Calculated properties

Ru at the coincidence interface of Mo(110) with Ru(0001), one impurity atom per 1.05 nm², near-coincidence match of 15:16 surface cells, in-plane rotation 24.7°, misfit accommodated by straining the ruthenium 3% and 0.9%
functional: RPBE
remark: the same calculation in r2SCAN missed its lab check; an idealized interface, with no sites tried inside the Ru
Rice-Wang embrittlement energy per solute atom, signed negative for embrittlers and positive for cohesion enhancers, solute ending up on the Ru fracture surface: 0.99 eV

As-decorated bcc Mo Σ3(110) twist GB, one segregated atom for every 0.84 nm² of boundary
functional: r²SCAN
remark: only its sign was checked against measurements
change in ideal work of separation per segregant atom, Rice-Wang thermodynamic model, segregant remaining at its as-fractured site (negative if embrittling): -1.95 eV
change in ideal work of separation per area, solute remaining where cleavage leaves it: -0.37 J m-2

Mn-for-Ni substitution at the Σ7 (321)[1̄11] STGB of CsCl-type NiAl, one segregated atom for every 0.92 nm² of boundary
functional: RPBE
remark: not checked against measurements
Rice-Wang ΔW_sep per solute, most favorable free-surface site on either side of the fracture (< 0 embrittling): 0.03 eV

interfacial B in the Mo(110)/Si₃N₄(0001) coincidence interface (beta polymorph of Si₃N₄), solute coverage 1 atom per 1.05 nm², 15:2 coincidence cell, 19.5° rotation, Si₃N₄ strained 3.6% and 1.5%
functional: PBEsol
remark: the same calculation in r2SCAN missed its lab check; an idealized interface, with no sites tried inside the Si3N4; the fracture surfaces are metastable
Rice-Wang embrittlement energy per solute atom, signed negative for embrittlers and positive for cohesion enhancers, solute ending up on the Mo fracture surface: 0.44 eV

Mg at the Σ7 (321)[-111] symmetric tilt grain boundary in fcc Rh, one solute atom per 0.81 nm²
functional: r²SCAN
remark: only its sign was checked against measurements; the host has moments that may be an artifact
change in ideal work of separation per segregant atom, Rice-Wang thermodynamic model, segregant remaining at its as-fractured site (negative if embrittling): -0.22 eV
change in ideal work of separation per area, solute remaining where cleavage leaves it: -0.04 J m-2

fcc Cu symmetric tilt Σ5 (310)/[001] GB with As solute, one segregated atom for every 0.81 nm² of boundary
functional: RPBE
remark: only its sign in r2SCAN was checked against measurements
change in ideal work of separation per segregant atom, Rice-Wang thermodynamic model, segregant remaining at its as-fractured site (negative if embrittling): -0.77 eV

Ta substituting for Al at the coincidence interface of RuAl(110) with Ti-terminated TiN(111), one solute atom per 1.64 nm², matched at 13:21 surface cells, rotated by 11.3°, TiN strained by 1.7% and -1.2%
functional: RPBE
remark: the same calculation in r2SCAN missed its lab check; an idealized interface, with no sites tried inside the TiN; the conductor would break within itself first
Rice-Wang embrittlement energy per solute atom, signed negative for embrittlers and positive for cohesion enhancers, solute ending up on the RuAl fracture surface: -0.11 eV

Ni substituting for Si at the coincidence interface of tetragonal MoSi2(110) with Ti-terminated TiN(111), one solute atom per 0.71 nm², matched at 4:9 surface cells, rotated by 0.1°, TiN strained by 0.9% and 0.6%
functional: PBEsol
remark: the same calculation in r2SCAN missed its lab check; an idealized interface, with no sites tried inside the TiN; the conductor would break within itself first
Rice-Wang embrittlement energy per solute atom, signed negative for embrittlers and positive for cohesion enhancers, solute ending up on the TiN fracture surface: 0.92 eV

Ru substituting for Sc at the coincidence interface of Al3Sc(111) with N-terminated wurtzite AlN(000-1), one solute atom per 1.16 nm², matched at 4:13 surface cells, rotated by 13.9°, AlN strained by 3.2% and 3.2%
functional: RPBE
remark: the same calculation in r2SCAN missed its lab check; an idealized interface, with no sites tried inside the AlN; the fracture surfaces are metastable; the conductor would break within itself first; includes a transfer of charge that parted faces wouldn't have
Rice-Wang embrittlement energy per solute atom, signed negative for embrittlers and positive for cohesion enhancers, solute ending up on the AlN fracture surface: 1.54 eV

Zn-segregated Rh(111)/TiN(001) coincidence interface, solute coverage 1 atom per 1.00 nm², 16:11 coincidence cell, 4.3° rotation, TiN strained 2.4% and -0.8%
functional: RPBE
remark: the same calculation in r2SCAN missed its lab check; an idealized interface, with no sites tried inside the TiN
Rice-Wang embrittlement energy per solute atom, signed negative for embrittlers and positive for cohesion enhancers, solute ending up on the Rh fracture surface: -0.38 eV

Zn at the Ta-terminated Cu(111)/B1-TaN(111) coincidence interface, solute coverage 1 atom per 0.72 nm², 13:9 coincidence cell, 13.9° rotation, TaN strained -2.3% and -2.3%
functional: PBEsol
remark: the same calculation in r2SCAN missed its lab check; an idealized interface, with no sites tried inside the TaN; the partner has distorted; the conductor would break within itself first
Rice-Wang embrittlement energy per solute atom, signed negative for embrittlers and positive for cohesion enhancers, solute ending up on the TaN fracture surface: -0.15 eV

magnesium at the coincidence-lattice interface between Ru(0001) and the N-terminated (0001) face of WC-type TaN, solute coverage 1 atom per 1.01 nm², 16:13 coincidence cell, 13.9° rotation, TaN strained 2.2% and 2.2%
functional: RPBE
remark: the same calculation in r2SCAN missed its lab check; an idealized interface, with no sites tried inside the TaN; the fracture surfaces are metastable
Rice-Wang embrittlement energy per solute atom, signed negative for embrittlers and positive for cohesion enhancers, solute ending up on the TaN fracture surface: -0.39 eV